Computed values

Task: estimate the r2SCAN ΔSCF on r2SCAN+rVV10 geometries result for a C atom (in C2H3O; bonded to O and C, and to O of the surface) of reacted acetic acid (split into C2H3O (on Hf and O) and OH (on Hf)) on clean monoclinic HfO2(001) slab (surface concentration Γ = 0.95 nm⁻²) (remark: not checked against measurements; the surface is metastable, as it has a lower form; other products may be lower; less sure, as electrons probably drifted into a level that the hole pulls down).
Answer: C 1s core-electron binding energy shift (ΔCEBE) relative to C bound to 2 O and C in an isolated AcOH molecule -0.31 eV and final-state contribution to the C 1s core-level shift relative to C bonded to 2 O and C in gas-phase AcOH -2.03 eV

Task: estimate the r2SCAN ΔSCF on r2SCAN+rVV10 geometries result for a C atom (in C2H6NSn; bonded to 3 H and N; one of 2 alike) of the adsorbed product of the step O-H* + (O)2Sn(NMe2)2* → (O)3Sn(NMe2)* + HNMe2 (earlier: Sn(NMe2)4 binds at O-H and loses NMe2 as HNMe2, then the grafted group loses NMe2 as HNMe2 to another O-H) on a-SiO2 functionalized with OH at 4.1 groups/nm² (surface concentration Γ = 0.69 nm⁻²) (remark: not checked against measurements; one small patch, and a learned potential made the glass; the surface is metastable, as it has a lower form; the product may have lower forms).
Answer: C 1s binding energy shift with respect to C bound to 3 H and one N in gas-phase TDMASn 0.34 eV, initial-state C 1s binding-energy shift vs. C bound to 3 H and N in gas-phase TDMASn 0.76 eV and final-state (screening) part of the C 1s shift (relative to C bonded to 3 H and N in gaseous Sn(NMe2)4) -0.42 eV

Q: What does RPBE ΔSCF on r2SCAN+rVV10 geometries give for a C atom (in C2H3O; bonded to 3 H and C) of reacted acetic acid (split into C2H3O (on Ni and Si) and OH (on Si)) on pristine (010) facet of Pnma NiSi (smallest lattice constant b) (surface concentration Γ = 0.89 nm⁻²) (remark: not checked against measurements; the thin slab distorts; the surface is metastable, as it has a lower form; other products may be lower)?
A: The chemical shift of the carbon 1s binding energy relative to C with 3 H and one C as neighbours in AcOH vapour after adding the work function of the surface without adsorbate is -2.65 eV.

Q: What does r2SCAN ΔSCF on r2SCAN+rVV10 geometries give for a C atom (bonded to H and 2 C; one of 2 alike) of intact adsorbed Pt(MeCp)Me3 on clean RuAl(110) (surface concentration Γ = 1.00 nm⁻²) (remark: not checked against measurements; partly dissociated, with a bond stretched by over 18%; at best metastable, as a reacted form is lower)?
A: The core-level C 1s binding-energy shift (relative to C bonded to H, 2 C and Pt in gaseous Pt(MeCp)Me3, 1.42, 1.43 and 2.33 Å from its heavy neighbours, after adding the adsorbate-free surface's work function) is -1.71 eV, the initial-state part of the C 1s shift (relative to C bonded to H, 2 C and Pt in gaseous Pt(MeCp)Me3, 1.42, 1.43 and 2.33 Å from its heavy neighbours, after adding the adsorbate-free surface's work function) is 0.56 eV and the final-state (screening) part of the C 1s shift (relative to C bonded to H, 2 C and Pt in gaseous Pt(MeCp)Me3, 1.42, 1.43 and 2.33 Å from its heavy neighbours, after adding the adsorbate-free surface's work function) is -2.27 eV.

Q: What does PBEsol ΔSCF on r2SCAN+rVV10 geometries give for a C atom (bonded to 3 H and C; C-C 1.54 Å) of intact adsorbed GaEt3 on InGaZnO4 (amorphous, bare surface) (surface concentration Γ = 0.86 nm⁻²) (remark: not checked against measurements; one small patch, and a learned potential made the glass; partly dissociated, with a bond stretched by over 18%; at best metastable, as a reacted form is lower)?
A: The shift in carbon 1s binding energy from that of carbon bonded to 3 H and one C in gaseous triethylgallium (TEG) is 0.47 eV.

Q: What does HSE06 ΔSCF on r2SCAN+rVV10 geometries give for a C atom (bonded to H, 2 C and Mg; one of 2 alike) of intact adsorbed MgCp2 on a-Al2O3 functionalized with OH at 7.2 groups/nm² (surface concentration Γ = 0.90 nm⁻²) (remark: not checked against measurements; one small patch, and a learned potential made the glass; the surface is metastable, as it has a lower form; partly dissociated, with a bond stretched by over 18%; a bond of the surface opens)?
A: The shift in carbon 1s binding energy from that of carbon bonded to H, 2 C and Mg in gaseous bis(cyclopentadienyl)magnesium is -2.04 eV.

Q: What does PBEsol ΔSCF on r2SCAN+rVV10 geometries give for a C atom (bonded to 2 C and N) of intact adsorbed aniline on clean Si(100)-p(2×2) with buckled dimers (surface concentration Γ = 0.85 nm⁻²) (remark: not checked against measurements; less sure, as electrons probably drifted into a level that the hole pulls down)?
A: The C 1s XPS chemical shift with respect to aniline in the gas phase (C bonded to N and 2 C) is -0.54 eV.

Task: estimate the r2SCAN ΔSCF on r2SCAN+rVV10 geometries result for a C atom (in C4F5; bonded to F and C, and to O of the surface) of reacted hexafluorobutadiene (split into F (on Ru) and C4F5 (on O and Ru)) on Ru(0001), with a quarter layer of O in hcp hollows (2×2) (coverage 0.99 per nm²) (remark: not checked against measurements; other products may be lower).
Answer: chemical shift of the carbon 1s binding energy relative to C with 2 F and one C as neighbours in C4F6 vapour after adding the work function of the surface without adsorbate -3.15 eV, initial-state term of ΔEB(C 1s) relative to C bonded to 2 F and C in gaseous C4F6 (adsorbate-free work function φ added to the surface EB) 0.15 eV and screening contribution to the C 1s binding energy shift with respect to C bound to 2 F and C in gaseous C4F6 (adsorbate-free surface work function added) -3.30 eV

Task: estimate the PBEsol ΔSCF on r2SCAN+rVV10 geometries result for a C atom (in C3H7O2; bonded to 3 H and C) of reacted EtCOOH (turned into C3H7O2 (with H from the slab, on Si)) on Si0.5Ge0.5(100)-(2×1) with the dangling bond of every dimer atom saturated by one H (surface concentration Γ = 0.82 nm⁻²) (remark: not checked against measurements; one random arrangement of the alloy; other products may be lower).
Answer: core-level C 1s binding-energy shift (relative to C bonded to 3 H and C in gaseous EtCOOH) -1.17 eV

Task: estimate the r2SCAN ΔSCF on HSE06 geometries result for a C atom (bonded to 4 Si at 1.86 to 1.90 Å; 3.1 Å from the defect's centre; 6.4 Å into the 4H-SiC from the interface at the Si face (0001) of 4H-SiC) at Si on C's site (charge 0; 6.4 Å into the 4H-SiC from the interface at the Si face (0001) of 4H-SiC) in a stack of SiO2 on the basal planes of 4H-SiC (remark: atoms' shifts narrowly missed their lab check; one small model of the interface).
Answer: C 1s BE shift vs. the same atom without the defect -0.05 eV

Task: estimate the r2SCAN ΔSCF on r2SCAN+rVV10 geometries result for a C atom (in C9H17HfN2; bonded to H, 2 C and Hf; one of 5 alike) of reacted HfCp(NMe2)3 (split into C9H17HfN2 (on Mo and O) and C2H6N (on Mo)) on Mo(110)-(2×1)-O (θ = 1/2, 3-fold hollow sites) (surface concentration Γ = 0.89 nm⁻²) (remark: not checked against measurements; other products may be lower).
Answer: core-level C 1s binding-energy shift (relative to C bonded to H, 2 C and Hf in gaseous HfCp(NMe2)3, after adding the adsorbate-free surface's work function) -0.05 eV, initial-state part of the C 1s shift (relative to C bonded to H, 2 C and Hf in gaseous HfCp(NMe2)3, after adding the adsorbate-free surface's work function) 1.51 eV and final-state (screening) part of the C 1s shift (relative to C bonded to H, 2 C and Hf in gaseous HfCp(NMe2)3, after adding the adsorbate-free surface's work function) -1.56 eV

Task: estimate the PBEsol ΔSCF on r2SCAN+rVV10 geometries result for a C atom (bonded to 2 H and 2 C; one of 2 alike) of intact adsorbed BuSH on clean Si-Co-Si trilayer-terminated CoSi2(111) (surface concentration Γ = 0.91 nm⁻²) (remark: not checked against measurements; the hole is probably overscreened in this small cell).
Answer: core-level C 1s binding-energy shift (relative to C bonded to 2 H and 2 C in gaseous BuSH, 1.52 and 1.53 Å from its heavy neighbours, after adding the adsorbate-free surface's work function) -0.75 eV

Task: estimate the PBEsol ΔSCF on r2SCAN+rVV10 geometries result for a C atom (bonded to 3 H and N; C-N 1.35 Å; one of 2 alike) of intact adsorbed ZrCp(NMe2)3 on O-covered Ir(111) (0.25 ML, fcc sites, 2×2) (surface concentration Γ = 0.98 nm⁻²) (remark: not checked against measurements).
Answer: C 1s binding energy plus the adsorbate-free surface's work function, minus the 1s binding energy of C bonded to 3 H and N in gas-phase ZrCp(NMe2)3 -0.50 eV

Task: estimate the r2SCAN ΔSCF on r2SCAN+rVV10 geometries result for a C atom (in C9H24HfN3; bonded to 3 H and C; one of 3 alike) of the adsorbed product of the step O-H* + Hf(NEtMe)4 → O-Hf(NEtMe)3* + HNEtMe on surface-hydroxylated m-ZrO2(-111) (4.5 OH_br/nm²) (surface concentration Γ = 0.75 nm⁻²) (remark: not checked against measurements; the product may have lower forms).
Answer: C 1s binding energy shift relative to C bonded to 3 H and one C in gas-phase Hf(NEtMe)4 -0.57 eV, initial-state part of the C 1s shift (relative to C bonded to 3 H and C in gaseous Hf(NEtMe)4) 0.17 eV and final-state (screening) part of the C 1s shift (relative to C bonded to 3 H and C in gaseous Hf(NEtMe)4) -0.74 eV

Task: estimate the RPBE ΔSCF on r2SCAN+rVV10 geometries result for a C atom (in C4H9S; bonded to 2 H and 2 C; one of 2 alike) of reacted BuSH (split into C4H9S (on Co) and H (on Co)) on pristine Co(0001) (surface concentration Γ = 1.19 nm⁻²) (remark: not checked against measurements; other products may be lower; the hole is probably overscreened in this small cell).
Answer: core-level C 1s binding-energy shift (relative to C bonded to 2 H and 2 C in gaseous BuSH, 1.52 and 1.53 Å from its heavy neighbours, after adding the adsorbate-free surface's work function) -1.19 eV

Task: estimate the r2SCAN ΔSCF on r2SCAN+rVV10 geometries result for a C atom (bonded to H, 2 C and Hf; one of 5 alike) of intact adsorbed HfCp(NMe2)3 on clean TiN(100) (surface concentration Γ = 0.86 nm⁻²) (remark: not checked against measurements; the hole is probably overscreened in this small cell; a charge-transfer final state, so the main line may lie higher).
Answer: core-level C 1s binding-energy shift (relative to C bonded to H, 2 C and Hf in gaseous HfCp(NMe2)3, after adding the adsorbate-free surface's work function) -1.64 eV and final-state (screening) part of the C 1s shift (relative to C bonded to H, 2 C and Hf in gaseous HfCp(NMe2)3, after adding the adsorbate-free surface's work function) -1.83 eV